First-principles data

r2SCAN predicts that Ge₄TaV (C2/m) has an Im ε_inter at ħω = 0.5 eV of 27, an Im ε_inter at ħω = 0.75 eV of 23, an Im ε_inter at ħω = 1 eV of 23, an Im ε_inter at ħω = 1.25 eV of 28, an Im ε_inter at ħω = 1.5 eV of 31 and an Im ε_inter at ħω = 2 eV of 24.
r2SCAN predicts that Nb₄Ta₅Ti (C2/m) has a resistivity × MFP, worst axis of 7.45 ×10⁻¹⁶ Ω m².
r2SCAN+rVV10 gives BrHg₂ISe (C2/m) a principal component of the electric field gradient at the selenium site of -20.7 ×10²¹ V/m², a η of the EFG at Se of 0.59, a principal component of the electric field gradient at the iodine site of 45.2 ×10²¹ V/m², a η of the EFG at I of 0.54, a magnitude of C_Q(I) of 753 MHz and a highest zero-field quadrupole resonance frequency of the I nuclei of 215 MHz.
r2SCAN predicts that AgHfPdTi (P4mm) has a cell volume per atom of 17.5 A^3/atom.